Calculated properties

[r2SCAN+rVV10] Al(001)/TiO₂(110) (rutile structure) interface (remark: this method failed its lab check): interfacial work of separation = 1.34 J m-2, effective work of adhesion min(W_sep, 2γ_metal) = 1.34 J m-2, contact angle θ = 83 degrees
[r2SCAN+rVV10] tetragonal NbAs(001)/monoclinic Ni₅Ge₃(110) junction (remark: the work of separation and contact potential missed their lab checks): interfacial work of separation = 2.14 J m-2, contact potential Vc = -0.24 eV